- Ni2Ge [P63/mmc], Ru substituting for Ge, 1 in 12: HSE12s DOS near E<sub>F</sub> (about ±0.4 eV) 0.257 states/eV per atom, spin polarization near E<sub>F</sub> -6.48 %, total magnetization of the cell 12.82 Bohr magnetons, largest on-site spin moment 2.438 Bohr magnetons
- hafnium tungsten ruthenium carbide HfWRuC [P-6m2], neutral native C interstitial (C<sub>i</sub>), 32-atom cell: vdW-DF-cx DOS near E<sub>F</sub> (about ±0.4 eV) 0.534 states/eV per atom
- Ba<sub>8</sub>RhPtAg<sub>2</sub> intermetallic [P2/m], neutral native Rh interstitial (Rh<sub>i</sub>), 24-atom cell: MVS DOS near E<sub>F</sub> (about ±0.4 eV) 0.628 states/eV per atom
- niobium silicide Nb<sub>5</sub>Si<sub>3</sub> [I4/mcm], Sc incorporated on the Nb sublattice (Sc<sub>Nb</sub>) (site 3 of 3), 5% Sc: DFT-PBEsol DOS near E<sub>F</sub> (about ±0.4 eV) 0.391 states/eV per atom
- TaPd intermetallic [P4/nmm], Pt incorporated on the Pd sublattice (Pt<sub>Pd</sub>), 1 in 16: r2SCAN+rVV10 DOS near E<sub>F</sub> (about ±0.4 eV) 0.541 states/eV per atom
- SrNbO3 [Pnma]: DFT-PBEsol DOS near E<sub>F</sub> (about ±0.4 eV) 0.270 states/eV per atom
- Ga1 In6 Se3 Te4 [Cm], neutral vacant In site (Va<sub>In</sub>) (site 3 of 6), 42-atom cell: optB88-vdW DOS near E<sub>F</sub> (about ±0.4 eV) 0.367 states/eV per atom
- Ag3 Br4 Cl1 [Cm]: hybrid DFT (HSE06) DOS near E<sub>F</sub> (about ±0.4 eV) 0.260 states/eV per atom
- cobalt nickel arsenide CoNiAs [Pnma]: hybrid DFT (HSE06) DOS near E<sub>F</sub> (about ±0.4 eV) 0.272 states/eV per atom
- zirconium niobium carbide Zr<sub>5</sub>NbC<sub>5</sub> [C2/m]: vdW-DF2 DOS near E<sub>F</sub> (about ±0.4 eV) 0.349 states/eV per atom
- Cu2SnTe3 [Cm], Ag substituting for Cu, 1 in 10: DFT (r2SCAN) DOS near E<sub>F</sub> (about ±0.4 eV) 0.171 states/eV per atom
- niobium vanadium fluoride NbVF<sub>6</sub> [Fm-3m]: optB86b-vdW (remark: not the ground state) DOS near E<sub>F</sub> (about ±0.4 eV) 0.647 states/eV per atom, spin polarization near E<sub>F</sub> -49.70 %, largest on-site spin moment 2.424 Bohr magnetons
- MoAl4 [Cm]: BEEF-vdW DOS near E<sub>F</sub> (about ±0.4 eV) 0.369 states/eV per atom
- V<sub>2</sub>Ga intermetallic [Fmmm]: DFT-PBEsol DOS near E<sub>F</sub> (about ±0.4 eV) 0.941 states/eV per atom
- A15 V<sub>3</sub>Ir, Ni incorporated on the Ir sublattice (Ni<sub>Ir</sub>), 1 in 8: DFT (r2SCAN) DOS near E<sub>F</sub> (about ±0.4 eV) 0.789 states/eV per atom
- strontium tungsten oxide SrW<sub>4</sub>O<sub>12</sub> [Im-3m], neutral H interstitial (H<sub>i</sub>), 34-atom cell: optB88-vdW (remark: doubtful: the cell's symmetry or starting geometry may have kept it from a lower structure) DOS near E<sub>F</sub> (about ±0.4 eV) 0.209 states/eV per atom